Calculated properties

With RPA, on RPBE's structures, we obtain for the (1 3 0) surface plane of orthorhombic MgPd2Si (space group Cmcm) (sites: 1) an adsorption energy of H in the RPA of -0.23 eV, an adsorption energy of S in the RPA of -1.29 eV and an adsorption energy of H less that of S in the RPA of 1.07 eV. Calculations on the (0 0 1) surface plane of tetragonal Ti2Pd9Sb (space group P4/mmm) with RPA, on RPBE's structures yield an adsorption energy of H in the RPA of -0.48 eV. Calculations on the (10-10) surface plane of hexagonal Pd6BeSb2 (space group P-62m) (sites: 1) with RPA, on RPBE's structures yield an adsorption energy of H in the RPA of -0.32 eV, an adsorption energy of S in the RPA of -1.10 eV and an adsorption energy of H less that of S in the RPA of 0.77 eV. With the study of adsorption in the RPA (on RPBE's orbitals and r²SCAN+rVV10's structures), we obtain for the (0 1 0) surface plane of monoclinic BiInS2 (space group P2_1/m) (sites: 1) an adsorption energy of H in the RPA of 0.84 eV. Calculations on the (0001) surface plane of hexagonal SrPd6As4 (space group P-6m2) with RPA, on RPBE's structures yield an adsorption energy of H in the RPA of -0.37 eV, an adsorption energy of CO in the RPA of -0.79 eV and an adsorption energy of H less that of CO in the RPA of 0.43 eV. Calculations on the (10-11) surface plane of Fe2P-type Pd2Ge with RPA, on RPBE's structures yield an adsorption energy of H in the RPA of -0.09 eV, an adsorption energy of CO in the RPA of -0.96 eV and an adsorption energy of H less that of CO in the RPA of 0.88 eV. With RPA, on RPBE's structures, we obtain for the (1 1 2) surface plane of tetragonal MnRhAl2 (space group I4/mmm) (sites: 1) an adsorption energy of H in the RPA of -0.11 eV. With RPA, on RPBE's structures, we obtain for the (1 1 2) surface plane of orthorhombic Ca2MgPd2 (space group Immm) an adsorption energy of H in the RPA of -0.39 eV, an adsorption energy of CO in the RPA of -0.43 eV and an adsorption energy of H less that of CO in the RPA of 0.04 eV. Calculations on the (1 0 0) surface plane of orthorhombic Zr5Ge2Te2 (space group Cmce) (sites: 1) with RPA, on RPBE's structures yield an adsorption energy of H in the RPA of -0.59 eV. With RPA, on RPBE's structures, we obtain for the (0 0 1) surface plane of tetragonal Pd4Cu (space group I4/mmm) an adsorption energy of H in the RPA of -0.44 eV, an adsorption energy of CO in the RPA of -1.46 eV and an adsorption energy of H less that of CO in the RPA of 1.03 eV. With RPA, on RPBE's structures, we obtain for the (0 0 1) surface plane of orthorhombic La2RhSi (space group Amm2) an adsorption energy of H in the RPA of -0.76 eV. With RPA, on RPBE's structures, we obtain for the (1 1 0) surface plane of tetragonal InGaBi2 (space group I-42d) (sites: 1) (remark: relaxed again to a volume 9% larger than its try's) an adsorption energy of H in the RPA of 0.62 eV. With RPA, on RPBE's structures, we obtain for the (1 0 2) surface plane of tetragonal Pt2ZnAl (space group P4/mmm) an adsorption energy of H in the RPA of -0.25 eV. With RPA, on RPBE's structures, we obtain for the (0 0 1) surface plane of tetragonal BaRu2B2 (space group I4/mmm) (sites: 1) an adsorption energy of H in the RPA of -0.11 eV. With RPA, on RPBE's structures, we obtain for the (1 1 -1) surface plane of monoclinic Ca2Pd2Sb (space group C2/c) an adsorption energy of H in the RPA of -0.45 eV. With RPA, on RPBE's structures, we obtain for the (0 0 1) surface plane of tetragonal LiTaPd6 (space group P4/mmm) an adsorption energy of H in the RPA of -0.58 eV, an adsorption energy of CO in the RPA of -1.29 eV and an adsorption energy of H less that of CO in the RPA of 0.71 eV. Calculations on the (1 1 2) surface plane of tetragonal PdCd3 (space group I4/mmm) with RPA, on RPBE's structures (remark: relaxed again to a volume 8% larger than its try's) yield an adsorption energy of H in the RPA of 0.19 eV, an adsorption energy of CO in the RPA of -0.48 eV and an adsorption energy of H less that of CO in the RPA of 0.68 eV. Calculations on the (111) surface of Fe5Pt3 (space group Cmmm) with RPA, on RPBE's structures yield an adsorption energy of H in the RPA of -0.45 eV. With RPA, on RPBE's structures, we obtain for the (0001) surface plane of rhombohedral Ba2Ni2Si (space group R-3m) (sites: 1) an adsorption energy of H in the RPA of -0.68 eV. With RPA, on RPBE's structures, we obtain for the (3 1 -1) surface plane of monoclinic Sc2Ta2C3 (space group C2/m) (sites: 1) an adsorption energy of H in the RPA of -0.89 eV, an adsorption energy of N in the RPA of -2.92 eV and an adsorption energy of H less that of N in the RPA of 2.03 eV. With RPA, on RPBE's structures, we obtain for the (0001) surface of MnPd3Ge2 (space group P-62m) (sites: 1) an adsorption energy of H in the RPA of 0.12 eV. With RPA, on RPBE's structures, we obtain for the (0 1 0) surface plane of orthorhombic molybdenum borocarbide (space group Cmcm) (sites: 1) an adsorption energy of H in the RPA of -0.29 eV, an adsorption energy of OH in the RPA of -0.27 eV and an adsorption energy of H less that of OH in the RPA of -0.01 eV. With RPA, on RPBE's structures, we obtain for the (0 0 1) surface plane of tetragonal Pt2Cd (space group I4_1/amd) (sites: 1) an adsorption energy of H in the RPA of -0.35 eV. With RPA, on RPBE's structures, we obtain for the (0 0 1) surface plane of tetragonal Cu3Be (space group P4/mmm) (sites: 1) an adsorption energy of H in the RPA of -0.15 eV.